When the (010) face of Ta5Sn (space group #65) (20.5 Å thick) is calculated with DFT-PBEsol, the workfunction is 5.06 eV. When neutral gallium on the phosphorus site (Ga_P) (site 3 of 3) in In3Ga2P5 (space group #5) (30-atom supercell) is calculated with r2SCAN-L, the theoretical max. energy gap near E_F is 0.890 eV and the theoretical gap between the highest occupied and lowest unoccupied levels is 0.000 eV. We ran vdW-DF2 on a neutral barium-site vacancy (V_Ba) in BaAg3Te3 (space group #148) (28-atom supercell) and found that its electronic density of states near the Fermi level (within about 0.4 eV) is 0.756 states/eV per atom. When a neutral molybdenum-site vacancy (V_Mo) in HfMoSi4 (space group #123) (24-atom supercell, referenced to the pure elements) is calculated with DFT-PBEsol, the E_f is 4.28 eV. We ran optB88-vdW on SrMgZnSb2O8 (space group #143) (remark: doubtful) and found that its directional harmonic mean hole mass ⟨1/m_h*⟩⁻¹ is 6.346 m_e. When niobium diselenide (space group #8) is calculated with HSE06+D3(BJ), the theoretical E_gap is 0.00 eV. Measurements on NbSe2 (trigonal prismatic polymorph) find a band gap of 0 eV (a metal, no gap). We ran DFT (r2SCAN) on a selenium substitutional on oxygen (Se_O) (6-fold site) in hexagonal yttrium oxide (space group #164) (1-in-27 replacement) and found that its theoretical max. energy gap near E_F is 4.025 eV and its theoretical gap between the highest occupied and lowest unoccupied levels is 4.025 eV. Experiment gives undoped Y2O3 (Ia-3) a band gap of 5.6 eV (approximate). When SrSbO3 (space group #146) is calculated with PBEsol+D3(BJ), the directional harmonic mean hole mass ⟨1/m_h*⟩⁻¹ is 4.839 m_e. We ran DFT-PBEsol on TiGe2O6 (space group #21) (remark: doubtful) and found that its directional harmonic mean hole mass ⟨1/m_h*⟩⁻¹ is 3.443 m_e. When the (100) face of MgSn2Sb2 (space group #36) (4.7 Å thick) is calculated with DFT (LDA) (remark: doubtful: it includes the strain energy of another functional's geometry), the surface energy σ is 0.46 J/m^2. When Ni2SiO4 (space group Fd-3m) is calculated with DFT (LDA), the theoretical E_gap is 0.48 eV. We ran r2SCAN+SOC on neutral antimony on the tantalum site (Sb_Ta) in Ti2TaSb (space group #131) (32-atom supercell) and found that its electronic density of states near the Fermi level (within about 0.4 eV) is 1.004 states/eV per atom.